We ran r²SCAN on diffusion of the Si vacancy along the coincidence interface of C54 TiSi2(001) with N-terminated wurtzite AlN(000-1) (matched at 4:9 surface cells, rotated by 0.1°, AlN strained by 2.5% and 1.9%, with a the shortest axis and c the longest) (remark: this method missed its lab check; an idealized interface) and found that its migration barrier (along [110]) is 1.33 eV, its migration barrier (in the plane, perpendicular to [110]) is 1.33 eV, its migration barrier in the easiest direction minus the bulk's is 0.94 eV and its migration barrier in the easiest direction minus the bulk's, plus the segregation energy is -1.16 eV. We ran RPBE on V_Si on the Ca–Si-terminated R3̄m CaSi₂(101̄1) surface (unreconstructed, termination with the lowest surface energy) (remark: the same calculation in r2SCAN missed its lab check on pure metals' adatoms; a lower path may exist; may depend on the cell's size; may not be converged with the cell's size; uses lower magnetic states in which it wasn't relaxed; this ideal face wouldn't be stable in equilibrium) and found that its migration barrier (across [010]) is 2.60 eV and its activation energy of diffusion, formation plus migration (across [010], stoichiometric crystal at 300 °C) is 3.05 eV. When vacancy-mediated migration of lithium in molybdenum silicide (Mo₃Si) (Pm3̄n, cubic) (substitutional on the Mo site, paired with V_Mo) is calculated with optB86b-vdW on r²SCAN geometries (remark: not checked against measurements; activation energies built on it missed their lab check), the migration barrier (in all three dimensions) is 2.27 eV and the top of the highest hop in which the guest moves (above the lowest guest-vacancy pair) is 1.16 eV. When manganese hopping between interstitial positions in niobium carbide (NbC) (Fm3̄m, cubic) is calculated with PBEsol on r²SCAN geometries (remark: not checked against measurements; the ideal crystal is unstable in this method), the migration barrier (in all three dimensions) is 1.62 eV and the solution energy at the highest saddle (against bulk Mn) is 6.47 eV. We ran PBEsol on diffusion of platinum-site tin via platinum vacancies in fcc Pt (path: the lowest for long-range travel) and found that its migration barrier is 1.45 eV. We ran PBEsol on diffusion of the interstitial O along the coincidence interface of NiAl(110) with Ru(0001) (near-coincidence match 8:15, rotated through 30°, Ru layer strained in plane by -0.2% and -2.2%) (remark: the same calculation in r2SCAN missed its lab check; an idealized interface) and found that its migration barrier (along [001]) is 0.72 eV, its migration barrier (along [1-10]) is 0.58 eV, its migration barrier in the easiest direction minus the bulk's is 0.43 eV and its migration barrier in the easiest direction minus the bulk's, plus the segregation energy is -0.25 eV. We ran RPBE on diffusion of the interstitial Cu along the Σ11 (113)[1-10] symmetric tilt grain boundary in rock-salt TiN (remark: not checked against measurements) and found that its migration barrier (along [1-10]) is 0.66 eV. We ran HSE06 on hafnium hopping between interstitial positions in BN (F4̄3m, cubic) (path: the lowest for long-range travel, charge +4) (remark: not checked against measurements) and found that its migration barrier is 4.47 eV, its migration volume (positive if pressure raises the barrier) is 3.3 Å³, its slope of the migration barrier with tensile biaxial strain in the (001) plane (minimum over orientations) is -232 meV/%, its slope of the migration barrier with tensile biaxial strain in the (001) plane (maximum over orientations) is -66 meV/%, its slope of the migration barrier with tensile strain under uniaxial stress along [110] (minimum over orientations) is -290 meV/% and its slope of the migration barrier with tensile strain under uniaxial stress along [110] (maximum over orientations) is 95 meV/%.